Simulation summary

In2AsSb [Pmn21] was studied in MACE-MPA-0 (machine-learned potential), where its energy per atom referenced to the Pmc21 atomic arrangement equals 5.805 meV/atom. Within AM05, Ge2PbSn [Cc] (remark: doubtful: it includes the strain energy of another functional's geometry) is found to have an energy per atom referenced to the Pmc21 atomic arrangement of 1.997 meV/atom. Ca2GeMg2Si [Pmn2_1] was studied in DFT (r2SCAN), where its energy per atom referenced to the Pmc21 atomic arrangement equals 0.048 meV/atom.